According to r2SCAN meta-GGA, NaAu4Ga2 (P21/c) has a D_calc of 12.31 g/cm3, a ΔE vs. competing phases of -6 meV/atom, an E_coh of 3.22 eV per atom and a density of states at the Fermi level of 0.20 per eV per atom. When BeP2 (phase not stated) is measured, the density is 2.49 g/cm³. According to r2SCAN meta-GGA, BeP2 (P21/c) has a D_calc of 2.41 g/cm3, a ΔE vs. competing phases of -210 meV/atom and an E_coh of 3.92 eV per atom. According to r2SCAN meta-GGA, SrSn3Se4 (R-3m) has a D_calc of 5.54 g/cm3, a ΔE vs. competing phases of 67 meV/atom and an E_coh of 3.58 eV per atom. At the HISS level, AlZnPSe (R3m, No. 160) shows a band gap calculated with HISS of 3.24 eV and a computed Eg^dir − Eg (HISS) of 0.35 eV. According to r2SCAN meta-GGA, a (310)-oriented surface of Zn₅TeSe₄ (I4̄, No. 82) has a surface energy per unit area of 0.53 J m⁻². According to the study of a defect (r2SCAN, against HSE06's band edges, with one trapped carrier's self-interaction removed), an interstitial sodium atom in beta-NbBiO₄ has a defect formation enthalpy at mid-gap EF under the growth conditions most favourable to the defect of 1.14 eV and an energy to form the interstitial from its elemental reservoir at a mid-gap Fermi level of -1.08 eV. According to r2SCAN+rVV10, the beryllium tin phosphide BeSnP₂ (I4̄2d, No. 122) has an E_f of -0.30 eV per atom. According to band alignment (HSE06, as a correction to r2SCAN+U+rVV10), a (100)-oriented surface of calcium nickel oxide Ca₂Ni₃O₈ (C2/m, No. 12) (remark: about 3.5 eV more on a face of like energy; a learned potential puts a cut that couldn't be used 0.40 J/m² lower) has a VBO for holes coming from InP (HSE06, most stable face) of -1.76 eV.